Calculated properties

- K$_{2}$SnCl$_{6}$ [#14], (010) in-plane biaxial strain of +2.4%, no out-of-plane cell relaxation: TASK (remark: doubtful) hole mass (harmonic mean over directions) 3.700 m_e
- Al2SbAs [P-4m2]: r2SCAN hole mass (harmonic mean over directions) 0.224 m_e, shear modulus (Hill average) 37.86 GPa, Young's modulus (Hill average) 94.99 GPa, elastic constant C11 122.1 GPa, elastic constant C12 24.43 GPa
- Na$_{3}$V$_{6}$N$_{11}$ [#100], -2% uniaxial strain parallel to [100]: PBEsol hole mass (harmonic mean over directions) 1.652 m_e, energy relative to the unstrained cell 1.257 meV/atom, uniaxial stress, positive in tension -1.428 GPa
- Cs$_{2}$In$_{2}$Br$_{3}$F$_{3}$ [#160], (0001)-plane biaxial strain: +1.2%: LDA hole mass (harmonic mean over directions) 1.254 m_e, energy relative to the unstrained cell 1.072 meV/atom, mean in-plane stress, positive in tension 0.592 GPa
- anatase-type ZrO$_{2}$: PBE (remark: doubtful) hole mass (harmonic mean over directions) 1.868 m_e
- Cu2InGaO4 [P2/m], -1% uniaxial strain along [100]: PBEsol+D3(BJ) (remark: doubtful) hole mass (harmonic mean over directions) 1.020 m_e
- Pb2SnTiO6 [Fm-3m], -2.25% biaxial strain in the (001) plane, other dimensions held: r2SCAN+SOC hole mass (harmonic mean over directions) 0.492 m_e, energy relative to the unstrained cell 18.57 meV/atom, mean in-plane stress, positive in tension -10.96 GPa
- MoSSe [#8], (100)-plane biaxial strain: +1.5%: PBE+D3(BJ) hole mass (harmonic mean over directions) 0.759 m_e, energy relative to the unstrained cell 5.965 meV/atom, mean in-plane stress, positive in tension 3.537 GPa
- In$_{2}$GaAlO$_{6}$ [#8], -2% uniaxial strain parallel to [010]: PBE hole mass (harmonic mean over directions) 2.945 m_e
- BaMg$_{2}$P$_{2}$ [#164], (0001) in-plane biaxial strain of +2.25%, no out-of-plane cell relaxation: PBEsol hole mass (harmonic mean over directions) 0.364 m_e, energy relative to the unstrained cell 9.637 meV/atom, mean in-plane stress, positive in tension 2.714 GPa
- CuAgTa$_{2}$O$_{6}$ [#155]: PBEsol hole mass (harmonic mean over directions) 3.010 m_e
- Li$_{4}$AgCl$_{5}$ [#71]: PBE hole mass (harmonic mean over directions) 1.540 m_e
- GaBiO$_{4}$ [#152]: r2SCAN (remark: doubtful) hole mass (harmonic mean over directions) 4.601 m_e
- α-Bi$_{2}$SeO$_{5}$, +0.5% uniaxial strain parallel to [001]: PBE+D3(BJ) hole mass (harmonic mean over directions) 1.680 m_e, energy relative to the unstrained cell 0.084 meV/atom, uniaxial stress, positive in tension 0.463 GPa
- Hf$_{2}$ZrTiO$_{8}$ [#21], (001)-plane biaxial strain: +1%: r2SCAN (remark: doubtful) hole mass (harmonic mean over directions) 3.054 m_e
- Sr$_{2}$GeTiO$_{6}$ [#164]: BLYP hole mass (harmonic mean over directions) 1.794 m_e
- ordered GaSe$_{0.5}$S$_{0.5}$, two-dimensional crystal: r2SCAN hole mass (harmonic mean over directions) 2.490 m_e
- Ba$_{2}$ZrSnO$_{6}$ [#225], at the lattice parameters of Ba$_{2}$TiSnO$_{6}$: mBJ (remark: doubtful) hole mass (harmonic mean over directions) 1.295 m_e
- BaZrO2I2 [P4mm]: r2SCAN (remark: doubtful) hole mass (harmonic mean over directions) 0.788 m_e
- Hf3ZrS6Se2 [Pm], +4.5% biaxial strain in the (001) plane: optB86b-vdW hole mass (harmonic mean over directions) 0.639 m_e
- Ni2GeO4 [Fd-3m], -0.75% biaxial strain in the (001) plane: PBEsol hole mass (harmonic mean over directions) 1.652 m_e, largest spin moment on one atom 1.537 μB, energy relative to the unstrained cell 1.158 meV/atom, mean in-plane stress, positive in tension -2.296 GPa [measured: unstrained Ni2GeO4 (spinel, Fd-3m): ordered moment 2.2 μB (for Ni, neutron diffraction)]
- ZnSnO$_{2}$ [#99]: LDA hole mass (harmonic mean over directions) 0.976 m_e
- ScGe$_{2}$SbTe$_{5}$ [#156]: vdW-DF-cx hole mass (harmonic mean over directions) 0.109 m_e
- ordered Mg$_{0.5}$Zn$_{0.5}$O [#160], at 6 GPa: PBE hole mass (harmonic mean over directions) 0.776 m_e
- PbCdF$_{4}$ [#123]: PBEsol hole mass (harmonic mean over directions) 2.337 m_e
- ZnSnO$_{3}$ [#12], +2% uniaxial strain parallel to [010]: PBE (remark: doubtful) hole mass (harmonic mean over directions) 2.886 m_e
- BaSrTi$_{2}$O$_{6}$ [#38], (010)-plane biaxial strain: -0.5%: PBEsol hole mass (harmonic mean over directions) 1.192 m_e, energy relative to the unstrained cell 0.745 meV/atom, mean in-plane stress, positive in tension -1.808 GPa
- ordered MoS$_{0.5}$Se$_{1.5}$ [#31], (001)-plane biaxial strain: -2.4%: r2SCAN+D3(BJ) hole mass (harmonic mean over directions) 1.040 m_e, energy relative to the unstrained cell 18.48 meV/atom, mean in-plane stress, positive in tension -6.286 GPa
- Y$_{2}$Sc$_{2}$InN$_{5}$ [#139]: PBE hole mass (harmonic mean over directions) 0.390 m_e
- HfSSe [#156], (0001)-plane biaxial strain: +3%: LDA hole mass (harmonic mean over directions) 0.269 m_e
- Mg2ZrSiO6 [R3]: RPBE (remark: doubtful) hole mass (harmonic mean over directions) 2.607 m_e
- monoclinic HfO2 [P21/c]: PBEsol (remark: doubtful) hole mass (harmonic mean over directions) 2.569 m_e